crystal & space group & system & method & remark & result \\
\hline
romarchite (tin monoxide) & - & substitutional B impurity at the O site & HSE & this charge state isn't settled & nearest-neighbour B–O distance, charge state +3 1.29 Å; displacement of B from the lattice site in charge state +3 0.85 Å \\
zirconium silicate (ZrSiO$_4$) & I4$_1$/amd, No. 141 & substitutional B impurity at the Zr site & DD-RSH-CAM & - & nearest-neighbour B–O distance, charge state 0 1.37 Å; displacement of B from the lattice site in charge state 0 1.48 Å; nearest-neighbour B–O distance, charge state -1 1.37 Å; displacement of B from the lattice site in charge state -1 1.46 Å \\